Computed values

| Formula | Space group | System | Theory | Remark | Result |
|---|---|---|---|---|---|
| Cu2As | P4/nmm | - | PBEsol | not checked against measurements | AFS (sum of spin-up and spin-down) 30.3 Å⁻²; average carrier speed at the Fermi level 8.41 ×10⁵ m/s; density of states at the Fermi level 0.323 states/(eV atom) |
| amorphous In-Ga-Zn oxide (In:Ga:Zn = 1:3:6) | - | O atom (bonded to 1 In, 1 Ga and 2 Zn at 1.92 to 2.22 Å), defect-free, quenched sample 4 | r²SCAN with semicore states | such values missed their lab check; a learned potential made the glass | C_Q(¹⁷O) -2.46 MHz |
| a-Al2O3 on a-InGaZn4O7 | - | Zn atom (bonded to 1 H at 1.70 Å and 3 O at 1.94 to 2.12 Å; bonded to the added H; 0.4 Å into the amorphous InGaZn4O7 from the interface) at an O vacancy with added 2 H (charge +2; 1.2 Å into the amorphous Al2O3 from the interface) in a stack | r²SCAN ΔSCF on HSE06 geometries | atoms' shifts narrowly missed their lab check; one small model of the interface; includes a wider rearrangement of the stack | Zn 2p binding energy shift relative to the average inside the defect-free amorphous InGaZn4O7 1.15 eV |
| reaction H2O2 + Si(OH)3(CH2SiH3) → H2O + Si(OH)3(OCH2SiH3) in aqueous solution | - | 1 M undissociated species in pure water, implicit solvent only | ωB97M-V/C-PCM//B3LYP-D4 | checked against only a few measurements | ΔrG(25 °C) -308.7 kJ mol⁻¹ |
| NiAl | #221 | Al-terminated (100) surface, no reconstruction | LDA on rescaled PBEsol geometries | not checked against measurements | E_vac − EF 4.16 eV |
| amorphous InGaZnO4 of low density (4.75 g/cm³) | - | O atom (bonded to 2 Ga and 1 Zn; 3.63 Å from the defect) at interstitial H (charge -1; as a hydroxyl; nearest metals Zn at 2.6 Å, In at 2.7 Å, Ga at 2.7 Å, Zn at 2.8 Å and Ga at 2.9 Å) | r2SCAN | such values missed their lab check; a learned potential made the glass; metals trap two of the electrons, and in HSE06 such forms are almost never as stable as charge +1; includes a lasting rearrangement of the glass; the sign means little, as η is near 1 | C_Q(¹⁷O) 4.30 MHz; quadrupolar asymmetry 0.90 |
| monoclinic HfO2 | - | phosphorus atom occupying a hafnium lattice site, orientationally averaged, 1×10²⁰ cm⁻³ defects in the -1 charge state, P displaced from the lattice site on relaxation, without phonon–carrier scattering | HSE06 (partly with r²SCAN force constants) + T-matrix and Boltzmann transport | the same calculation in r2SCAN missed its lab check on dopants that give free carriers; the host's anharmonic force constants fit less well than usual | lattice thermal conductivity at 300 K with defect scattering from the mass difference only 12.3 W/(m·K) |
| wurtzite GaN | - | cobalt atom occupying a gallium lattice site, charge -1, spin 3/2, about C3v symmetry, nucleus: N with 3 Ga at 1.91 Å and 1 Co at 2.03 Å, 2.03 Å from the atom with the most spin, mean of 4 alike | HSE06 | - | ¹⁴N isotropic hyperfine coupling constant 4.60 MHz; ¹⁴N anisotropic hyperfine constant b (A∥ = a + 2b) 0.83 MHz; CQ(¹⁴N) -1.15 MHz; η_EFG 0.06; Voronoi spin population of the atom 0.059 electrons; net s-electron spin within the atom's projector augmented-wave sphere 0.005 electrons |
| gaseous CCl2Br⁺ | - | singlet, cation of: bromodichloromethyl radical | ωB97X-D3(BJ) | - | zero-point energy 0.224 eV |
| p(2×2)-O/Ir(111) (0.25 ML, fcc hollow) | - | C atom (bonded to 3 H and C; one of 3 alike) of intact adsorbed AlEt3, at a coverage of 0.98/nm² | RPBE ΔSCF on r²SCAN+rVV10 geometries | not checked against measurements; at best metastable, as a reacted form is lower | core-level C 1s binding-energy shift (relative to C bonded to 3 H and C in gaseous AlEt3, after adding the adsorbate-free surface's work function) -1.46 eV |
| the reaction 1/2 [CoCl2]2(g) + 5/3 SiH3CH3(g) → CoSi(s) + 2/3 SiCl3CH3(g) + 5/2 H2(g) + CH3(g) | - | - | r²SCAN+rVV10//rev-vdW-DF2 | this method missed its lab check, putting depositions too far uphill | electronic reaction energy ΔEr -1.14 eV; ΔrG at 200 °C, pi = 1 bar for every gas -2.17 eV; ΔrG at 300 °C, pi = 1 bar for every gas -2.34 eV; ΔrG at 400 °C, pi = 1 bar for every gas -2.52 eV |
| amorphous In-Ga oxide (In:Ga = 1:5) | - | H atom (neighbours Ga at 1.66 Å (which has 3 O), Ga at 1.71 Å (4 O); nearest O at 2.46 and 2.63 Å) at an O vacancy holding one H (charge 0; as H on metal; the missing O was bonded to 3 Ga; nearest metals Ga at 1.8 Å, Ga at 1.9 Å, Ga at 2.2 Å, Ga at 3.3 Å and In at 3.9 Å) | HSE06 on r²SCAN geometries | not checked against measurements; a learned potential made the glass; the structure isn't a minimum in HSE06; this form is never the stable one in HSE06 | ¹H isotropic hyperfine coupling constant 9.5 MHz; smallest-magnitude eigenvalue of the ¹H hyperfine matrix 7.2 MHz; intermediate-magnitude principal value of the ¹H hyperfine tensor 7.7 MHz; ¹H hyperfine coupling tensor principal component (largest in magnitude) 13.5 MHz |
| CN* → C* + N* on Ru(0001) | - | - | RPBE//rev-vdW-DF2 | the barrier may be too low, as DFT didn't follow the whole path | barrier height from the adsorbed reactant to the transition state 1.45 eV |
| S substituting for Co at the coincidence interface of Si-terminated CoSi2(111) with Ti(0001) | - | one solute atom per 0.86 nm², matched at 7:12 surface cells, rotated by 10.9°, Ti strained by -2.2% and -2.2% | RPBE | not checked against measurements; an idealized interface, with no sites tried inside the Ti; the partner has distorted; a lower, rearranged form isn't counted; the interface was relaxed in a higher electronic state | lowest segregation energy, referenced to a substitutional site in bulk CoSi2 (negative values favour segregation) -0.25 eV |
| amorphous Si3N4 with surface densities of 4.3 NH2 and 4.3 NH per nm² | - | reaction N-H* + MoO2Cl2 → N-MoO2Cl* + HCl at a full inhibitor layer of 1,2,4-triazole (bound by triazole + NH2* → C2H2N3* + NH3; 3.4 per nm²), 1.16 nm² surface unit cell, gas-phase pressure of 10 Pa | transition-state theory on ωB97M-V//r²SCAN+rVV10 | not checked against measurements; its edge-sharing tetrahedra may be unusually reactive; one patch of a glass that a learned potential made; other bonds change too; the slab has a lower form; with estimated vibrations | log10(k_−1/s⁻¹) for the reverse step at 400 °C 8.6; Ea for desorption of the gaseous product (Arrhenius, 400 °C) 0.62 eV; log10 of the first-order rate constant for desorption of the gaseous product in s⁻¹ at 400 °C 10.9 |
| amorphous indium gallium zinc oxide with an atomic ratio of In:Ga:Zn = 2:1:1 | - | H atom (neighbours Ga at 1.60 Å (which has 3 O), In at 2.14 Å (5 O); nearest O at 2.54 and 2.58 Å) at interstitial H (charge -1; as H on metal; nearest metals Ga at 1.6 Å, In at 2.1 Å, Ga at 2.9 Å, Ga at 3.3 Å and Ga at 3.7 Å) | r2SCAN | such values missed their lab check, which had only other elements; a learned potential made the glass; usually not the lowest form at this charge; includes a lasting rearrangement of the glass | C_Q(²H) 0.065 MHz; quadrupolar asymmetry 0.29 |
| (Na, In)-codoped w-ZnO with Na on 4.17% and In on 4.17% of cation sites | - | unstressed, disorder represented by a single Zn44Na2In2O48 quasirandom cell | r²SCAN+rVV10 | - | mean Bader net atomic charge on zinc 1.29 e; mean Bader net atomic charge on sodium 0.85 e; mean Bader net atomic charge on indium 1.84 e; mean Bader net atomic charge on oxygen -1.29 e |
| the gas-phase silylation TaBr5 + Si2H6 → Ta(SiH3)Br4 + SiH3Br | - | - | PBE0-D3(BJ)//ωB97X-D3(BJ) | not checked against measurements | ΔH_rxn at 298 K 30.2 kJ mol⁻¹ |
| amorphous SiO2 surface with an OH density of 4.1 nm⁻² | - | reaction O-[C4H12NSi]* + HfCl4 → O-HfCl3* + [C4H12NSi]Cl at a full inhibitor layer of bis(dimethylamino)dimethylsilane (bound by SiMe2(NMe2)2 + H* → SiC4H12N* + C2H7N; 2.1 per nm²), 1.45 nm² surface unit cell, gas-phase pressure of 10 Pa | transition-state theory on rev-vdW-DF2//r²SCAN+rVV10 | not checked against measurements; from a constrained structure, not a true saddle; one patch of a glass that a learned potential made; other bonds change too; the slab has a lower form; with estimated vibrations | base-10 logarithm of the per-site net rate in s⁻¹ at 150 °C, assuming no competing reactions -6.7; base-10 logarithm of the per-site net rate in s⁻¹ at 250 °C, assuming no competing reactions -5.7; base-10 logarithm of the per-site net rate in s⁻¹ at 350 °C, assuming no competing reactions -4.9 |
| adlayer of NiCp on Ni/Si-terminated NiSi(010) (axes b < a < c) | - | simulation cell of 1.16 nm² in the surface plane | rev-vdW-DF2 | not checked against measurements; the surface itself rearranges | adsorbate formation energy averaged over the layer, 3.5 nm⁻², with chemical potentials set by Ni(s), CH4(g) and H2(g) 4.52 eV |
| clean α-Al2O3(0001) | - | I atom (bonded to Al of the surface) of reacted HfI4 (split into HfI3 (on Al and O) and I (on Al)), at a coverage of 0.73/nm² | HSE06 ΔSCF on r²SCAN+rVV10 geometries | its lab check passed, but had no case like this; other products may be lower | iodine 3d5/2 ionisation energy referred to the adsorbate-free surface's vacuum level after calibration against a single measured line 623.63 eV |
| SiH2Cl2 adsorbed on hydroxylated wurtzite ZnO(0001), with 5.6 bridging OH per nm² | - | coverage 0.92 per nm², reacted: split into SiH2Cl (on O) and Cl (on Zn), 1 Si-Cl bond opened | HSE06-D3//r²SCAN+rVV10 | not checked against measurements; the slab has an unscreened polarization field; other products may be lower | reactive chemisorption energy, gas-phase reference (negative = exothermic) -3.46 eV |
| isolated system of one neutral carbon atom and one neutral vanadium atom | - | head-on impact, CM-frame energies, lowest electronic state obtained | scalar-relativistic Hartree-Fock | not checked against measurements | classical turning point at 3000 eV 0.2012 Å |
| a Si dangling bond (backed by two Si and one O) near the interface of HfO2/SiO2 on Si(001) (model 2) | - | 0.6 Å into the Si from interface 4, the lower (001) face of Si against SiO2 | HSE06 | one site in one model; this method missed its lab check | isotropic 29Si hyperfine parameter at the most spin-polarized atom in charge state 0 -461.4 MHz |